MoCl5 on clean β-Si3N4(0001) (coverage 0.67 per nm², reacted: split into MoCl3 (on N and Si) and 2 × Cl (on Si), 2 Mo-Cl bonds opened) was studied in r²SCAN+rVV10 (remark: not checked against measurements; the surface is metastable, as it has a lower form; other products may be lower), where its reactive chemisorption energy, gas-phase reference (negative = exothermic) equals -7.60 eV.
Within r²SCAN+rVV10, NO adsorbed on H-terminated Si(110), with one H on each top Si atom (coverage 0.80 per nm², reacted: its N on 2 Si, inserted into a surface bond, and in the surface 1 Si-Si bond opened) (remark: not checked against measurements; other products may be lower) is found to have a reactive chemisorption energy, gas-phase reference (negative = exothermic) of -0.81 eV.